First-principles data

## amorphous multicomponent oxide with In, Ga and Zn cations in a mole ratio of 2:1:1, O atom (bonded to 3 In and 1 Ga; 3.65 Å from the defect) at an O vacancy holding two H (charge +2; as one H on metal and a hydroxyl; the missing O was bonded to 3 In and 1 Zn; nearest metals Zn at 1.8 Å, In at 2.1 Å, In at 2.4 Å, In at 2.4 Å and Ga at 3.8 Å)
LAK on r2SCAN geometries results
remark: such values missed their lab check; a learned potential made the glass
¹⁷O quadrupole coupling constant (C_Q): -1.49 MHz

## C (P63/mmc), graphitic structure, in tension along [0001], other stresses relaxed
r2SCAN+rVV10 results
remark: this method missed its lab check
tensile σ$_{ideal}$ (first true-stress peak): 2.33 GPa
σ$_{ideal}$/E: 0.056

## m-HfO$_{2}$, substitutional tin on the hafnium site (Sn$_{\mathrm{Hf}}$), uncharged defects at 1E20/cm3, mean over crystal directions
r2SCAN + T-matrix and Boltzmann transport results
remark: this method missed its lab check; the host's anharmonic force constants fit less well than usual
κ$_{ph}$ at room temperature for a 20 nm phonon-boundary scattering length: 5.20 W/m-K
κ$_{ph}$ at room temperature for a 100 nm phonon-boundary scattering length: 8.02 W/m-K
κ$_{ph}$ at room temperature for a 1000 nm phonon-boundary scattering length: 11.0 W/m-K

## antipolar o-Hf$_{0.5}$Zr$_{0.5}$O$_{2}$ (100) film (Pbca, freestanding, 6 cation layers thick), Miller indices referred to a 10.0 × 5.2 × 5.1 Å cell, alternating Hf and Zr planes, 1 O each replaced by 2 F per surface per 27 Å² cell
r2SCAN+rVV10 results
remark: not checked against measurements
layer-averaged cation Bader charge (cation layer 1 from the surface, mean of top and bottom): 2.67 e
layer-averaged cation Bader charge (cation layer 2 from the surface, mean of top and bottom): 2.67 e
layer-averaged cation Bader charge (cation layer 3 from the surface, mean of top and bottom): 2.67 e

## the gas-phase reaction MoOCl4 + Si(OH)(CH3)(OSiH3)2 → Mo(OSi(CH3)(OSiH3)2)(OH)Cl4, second reactant: a molecular model of a silanol beside a methyl; surface modeled: a low-k organosilicate
PBE0-D3(BJ)//ωB97X-D3(BJ) (ωB97X-V for some structures) results
remark: not checked against measurements
Δ‡H at 298 K (singlet PES, referenced to separated reactants): 77.6 kJ mol⁻¹

## isolated neutral V–Ba diatomic system, lowest-energy state found, separate α and β spatial orbitals
scalar-relativistic Hartree-Fock results
remark: unlike r2SCAN's
twice the total spin projection (2S_z) at 1.3 Å: 5
twice the total spin projection (2S_z) at 1.4 Å: 5
twice the total spin projection (2S_z) at 1.5 Å: 5
twice the total spin projection (2S_z) at 1.6 Å: 5

## AlCl$_{2}$* → AlCl* + Cl* on Mo(111)
r2SCAN+rVV10//rev-vdW-DF2 results
remark: this method puts whole depositions too far uphill
reaction energy with each species adsorbed separately: -0.34 eV

## Ca-doped m-Hf$_{0.5}$Zr$_{0.5}$O$_{2}$ (P21/c), 3.12 cat% Ca, with 1.56% compensating O vacancies, epitaxial constraint: polar phase (001), biaxial strain -2%, orientation of lowest energy for this phase, 1 SQS, Zr$_{16}$Hf$_{15}$CaO$_{63}$
r2SCAN results
remark: not checked against measurements
direction-averaged clamped-strain static permittivity: 17.8
zero-frequency out-of-plane permittivity, strain-clamped, with the long axis along the film normal and an in-plane twofold axis: 15.4
direction-averaged optical permittivity: 4.67
lowest principal low-frequency permittivity at constant strain, electronic plus ionic: 15.0
intermediate principal static dielectric constant (strain-clamped): 18.9
largest eigenvalue of the static dielectric tensor at fixed strain: 19.5

## amorphous InGaZnO$_{4}$ generated with a cooling rate of 270 K/ps, O atom (bonded to 2 Ga and 1 Zn; 3.28 Å from the defect) at interstitial H (charge +1; as a hydroxyl; nearest metals Ga at 2.3 Å, Zn at 2.5 Å, Zn at 2.7 Å, In at 2.8 Å and In at 3.5 Å)
HSE06 on r2SCAN geometries results
remark: such values missed their lab check; a learned potential made the glass; includes a lasting rearrangement of the glass
¹⁷O quadrupole coupling constant (C_Q): 6.13 MHz

## GaN(0001) having three Ga–OH and one Ga–H$_{2}$O per four top-layer Ga atoms, with 8.6 Ga–OH per nm² then converted to Ga–Cl, A = 1.05 nm² per surface cell
rev-vdW-DF2//r2SCAN+rVV10 results
remark: a rebuilt layer, which a real surface needn't reach; the polar slab has an unscreened field; the starting surface has a lower form
change in vacuum level on surface modification, aligned to the potential in the slab interior: 1.06 eV

## β-Si3N4 (P63/m), Fe on Si's site
r2SCAN results
number of unpaired electrons (q = 0): 4
number of unpaired electrons (q = -1): 5
number of unpaired electrons (q = -2): 4
on-site magnetic moment of Fe in the 0 charge state, integrated over the PAW sphere: 3.21 μ_B
on-site magnetic moment of Fe in the -1 charge state, integrated over the PAW sphere: 3.88 μ_B
on-site magnetic moment of Fe in the -2 charge state, integrated over the PAW sphere: 3.41 μ_B

## polar orthorhombic (Pca21) HfO$_{2}$ with Sm on 18.8% of the cation sites and compensating vacancies on 4.69% of the O sites, σ = 0, Hf$_{26}$Sm$_{6}$O$_{61}$ SQS (one configuration), monodomain, direction 1 = longest axis, direction 3 = +P defined from the fluorite structure
r2SCAN+rVV10 results
remark: the polar phase is strongly distorted
e33^clamped-ion: 0.37 C/m²
piezoelectric tensor component e33, internal-displacement contribution: -1.08 C/m²
unrelaxed-ion elastic constant C33: 424 GPa

## amorphous multicomponent oxide with In, Ga and Zn cations in a mole ratio of 3:1:2, Zn atom (neighbours O at 1.96, 1.96, 1.98 and 2.08 Å; nearest metal In at 2.88 Å; 2.36 Å from the defect) at interstitial H (charge +1; as a hydroxyl; nearest metals Zn at 2.3 Å, Zn at 2.4 Å, In at 2.6 Å, In at 2.6 Å and In at 2.8 Å)
r2SCAN ΔSCF results
remark: not checked against measurements; a learned potential made the glass; without the cell's charged background, about 0.2 eV higher per unit of positive charge
Zn 2p XPS binding energy shift vs. the mean over Zn atoms in the defect-free film: -0.22 eV

## Sn-doped, O-deficient polar orthorhombic Pca2_1 ZrO$_{2}$ with Sn on 3.12% of cation sites and uncompensated vacancies on 1.56% of O sites, σ = 0, Zr$_{31}$SnO$_{63}$ SQS (one configuration), monodomain, direction 1 = longest axis, direction 3 = +P defined from the fluorite structure
r2SCAN results
remark: not checked against measurements
stiffness coefficient C44: 81 GPa
stiffness coefficient C55: 77 GPa
stiffness coefficient C66: 110 GPa

## single interstitial Pb atom in a-Si$_{3}$N$_{4}$, q = +2 e, Fermi level in mid-gap, arithmetic mean over the global-minimum sites of the cells
r2SCAN results
remark: not checked against measurements; a learned potential made the glass; the guest binds to a flaw of the glass in some cells
solution energy with bulk lead as the reference state: 2.67 eV
solution energy referenced to the isolated Pb atom: -0.15 eV

## bare W(110) surface, reaction IiPr → C9H15N2* + H* (by C-H scission; IiPr = 1,3-diisopropylimidazol-2-ylidene), slab cell with a surface area of 1.13 nm²
RPBE//r2SCAN+rVV10 results
remark: not checked against measurements
reaction energy from the separated reactants to the adsorbed products: -1.45 eV